Calculated properties

Q: What does r2SCAN give for Ba8Bi4O17 (barium bismuth oxide) in Cm, No. 8?
A: The Ba 5p electron count per atom (filled states) is 5.9, the barycentre of the filled part of the Ba 5p band referenced to the valence band edge Ev is -11.61 eV, the Bi 6s electron count per atom (filled states) is 1.2, the barycentre of the filled part of the Bi 6s band referenced to the valence band edge Ev is -8.97 eV, the Bi 6p electron count per atom (filled states) is 1.2 and the barycentre of the filled part of the Bi 6p band referenced to the valence band edge Ev is -4.13 eV.

Task: estimate the r2SCAN+U result for K2CoF5 (potassium cobalt fluoride) in Pmmm, No. 47.
Answer: me* along a 29 m₀

Q: What does r2SCAN+rVV10 give for Ba2AlNpTe5 (barium aluminum neptunium telluride) in Cmc21, No. 36?
A: The Al-site Vzz is -1.37 ×10²¹ V/m², the aluminum electric field gradient (EFG) asymmetry parameter is 0.32, the modulus of the aluminum nuclear quadrupole coupling e²Qq/h is 4.85 MHz and the highest ν_NQR(Al) is 1.43 MHz.

Task: estimate the r2SCAN+rVV10 result for C13H24ClNO in P-1, No. 2.
Answer: mean net atomic charge of C from Bader analysis 0.04 e, mean net atomic charge of H from Bader analysis 0.10 e, mean net atomic charge of O from Bader analysis -1.24 e, mean net atomic charge of N from Bader analysis -0.99 e and mean net atomic charge of Cl from Bader analysis -0.79 e

Q: What does r2SCAN+rVV10 give for RhTi2Se6 (rhodium titanium selenide) in C2/m, No. 12?
A: The elastic constant C46 is 10.2 GPa.

Task: estimate the r2SCAN result for CuZnPdO4 (copper zinc palladium oxide) in Imma, No. 74.
Answer: bulk elastic modulus 169 GPa

Q: What does r2SCAN with spin–orbit coupling give for SrSO4 (strontium sulphate) in Cmcm, No. 63?
A: The bandgap (r2SCAN, SOC included) is 6.56 eV.

Task: estimate the r2SCAN result for intermetallic CaRuZn in Imma, No. 74.
Answer: reflectance at 450 nm 57 %, reflectance at 550 nm 59 %, reflectance at 633 nm 59 % and reflectance at 650 nm 58 %